Calculated properties

trigonal SnTlYI$_{6}$ (#149) was studied in HSE06, where its ΔE$_{f}$ equals -1.15 eV per atom.

rhombohedral SnAg$_{2}$Au$_{3}$ (#155) was studied in HSE06, where its electronic density of states near the Fermi level (within about 0.2 eV) equals 0.201 states/eV per atom, its G$_{H}$ equals 25.28 GPa, its isotropic Young's modulus in the Voigt–Reuss–Hill (VRH) scheme equals 70.47 GPa, its elastic stiffness c11 equals 143.5 GPa, its elastic stiffness c12 equals 114.3 GPa and its elastic stiffness c13 equals 79.37 GPa.